DFT results

Formula	Space group	Method	Volume per atom [Å^3/atom]
Ti2Pt3Ga	P4/mmm	MACE-MPA-0 (machine-learned potential)	16
In$_5$GaAs$_2$Bi$_4$	#5	PET-OMat-S (machine-learned potential)	35